First-principles data

1. InGeSbO6 (P42nm): DFT-r2SCAN maximum polar LO phonon wavenumber 791 cm^-1
2. GeAs2 (germanium diarsenide) (Pbam): r2SCAN and r2SCAN+rVV10 maximum polar LO phonon wavenumber 300 cm^-1
3. NbInO3 (R-3): DFT-r2SCAN maximum polar LO phonon wavenumber 770 cm^-1
4. DyLiO2 (Pnma): DFT-r2SCAN maximum polar LO phonon wavenumber 708 cm^-1
5. FeMg10O11 (P-1): r2SCAN+U and HSE06 maximum polar LO phonon wavenumber 716 cm^-1
6. BiMnSe2Br (Pnma): r2SCAN+rVV10 and PBEsol+U maximum polar LO phonon wavenumber 228 cm^-1
7. Al2SrC2 (P-3m1): DFT-r2SCAN maximum polar LO phonon wavenumber 704 cm^-1
8. MgP4 (magnesium tetraphosphide) (P2_1/c): DFT-r2SCAN maximum polar LO phonon wavenumber 473 cm^-1
9. Sn2Sr3Ba (Pmc2_1): DFT-r2SCAN maximum polar LO phonon wavenumber 144 cm^-1
10. SrRh2Se4O12 (P2/m): DFT-r2SCAN maximum polar LO phonon wavenumber 829 cm^-1
11. CuYSrS3 (Cmcm): DFT-r2SCAN maximum polar LO phonon wavenumber 321 cm^-1
12. double perovskite OsYBa2O6: r2SCAN and HSE06 maximum polar LO phonon wavenumber 724 cm^-1
13. LaCoIrO6 (P312): r2SCAN+U and HSE06 maximum polar LO phonon wavenumber 708 cm^-1
14. Cu6La4CaS10 (P-1): DFT-r2SCAN maximum polar LO phonon wavenumber 335 cm^-1
15. AgYSe2 (P-42_1m): DFT-r2SCAN maximum polar LO phonon wavenumber 227 cm^-1
16. Rb2ZnP2Se6 (P-1): r2SCAN and r2SCAN+rVV10 maximum polar LO phonon wavenumber 496 cm^-1
17. monoclinic silicon pyrophosphate (P2_1/c): DFT-r2SCAN maximum polar LO phonon wavenumber 1330 cm^-1
18. MgSnF6 (magnesium hexafluorostannate) (R-3): DFT-r2SCAN maximum polar LO phonon wavenumber 667 cm^-1
19. FeTiP2O8 (P2_1/m): r2SCAN+U and HSE06 maximum polar LO phonon wavenumber 1299 cm^-1
20. Hg2SnSe4 (I-4): r2SCAN and r2SCAN+rVV10 maximum polar LO phonon wavenumber 246 cm^-1
21. Bi5Y3O12 (I-43m): DFT-r2SCAN maximum polar LO phonon wavenumber 654 cm^-1
22. alpha-MnC2O4·2H2O: r2SCAN+U+rVV10 and HSE06 maximum polar LO phonon wavenumber 3577 cm^-1
23. MgTa2O6 (magnesium tantalate) (Pmn2_1): DFT-r2SCAN maximum polar LO phonon wavenumber 939 cm^-1
24. La2NiO4 (P42/ncm): PBEsol+U maximum polar LO phonon wavenumber 663 cm^-1
25. LiVP2O7 (P21): r2SCAN+U and HSE06 maximum polar LO phonon wavenumber 1256 cm^-1
26. MnIn2O4 (Fd-3m): r2SCAN+U and HSE06 maximum polar LO phonon wavenumber 585 cm^-1
27. CrPSe3S (C2/m): r2SCAN+rVV10 and PBEsol+U maximum polar LO phonon wavenumber 504 cm^-1
28. Fe2Sr2OSe2F2 (I4/mmm): r2SCAN and HSE06 maximum polar LO phonon wavenumber 494 cm^-1
29. NiV2O10P2 (P2_1/c): r2SCAN+U and HSE06 maximum polar LO phonon wavenumber 1212 cm^-1
30. MoYSr2O6 (C2/m): r2SCAN+U and HSE06 maximum polar LO phonon wavenumber 759 cm^-1
31. FeSrOS (P2_1/m): r2SCAN and HSE06 maximum polar LO phonon wavenumber 490 cm^-1
32. Sr5CaAl2O8F2 (Fmm2): DFT-r2SCAN maximum polar LO phonon wavenumber 832 cm^-1